Calculated properties

compound & symmetry & method & conduction-band effective mass [mₑ] \\
\hline
BiSr5PO2 & Cm, No. 8 & DFT-LDA & 0.16 \\